According to HSE06, a vacancy of Si next to interstitial O in β-Si3N4 in P63/m (charge +3, spin 1/2, about C1 symmetry, nucleus: N with 1 N at 1.35 Å and 2 Si at 1.79 to 1.89 Å, 1.35 Å from the atom with the most spin) has an isotropic ¹⁴N hyperfine coupling a of 8.45 MHz, an axial ¹⁴N hyperfine coupling b (A∥ = a + 2b) of 13.5 MHz, a quadrupole coupling eQVzz/h of ¹⁴N of 5.05 MHz, a field-gradient asymmetry η of 0.55, a net spin on the atom (in its Voronoi cell) of 0.238 electrons and a net s spin on the atom (in its PAW sphere) of 0.006 electrons.